complex of one oxygen vacancy and 2 hydrogen atoms near the interface of orthorhombic-phase HfO2(100) on amorphous SiO2, 0.3 Å into the orthorhombic HfO2 from interface 1 by hybrid DFT (HSE06) (remark: one site in one model) → net spin magnetic moment in charge state +2 0.00 μ_B